Task: estimate the r2SCAN+rVV10 shifted to the HSE06 gap result for C9H10NO9Tb (space group P-1).
Answer: n(0) 1.70, electronic contribution to the dielectric constant 2.90, RI at 589 nm 1.75, optical anisotropy Δn in the long-wavelength limit 0.244, birefringence value (Δn) at λ = 589 nm 0.289 and Abbe number V_d 21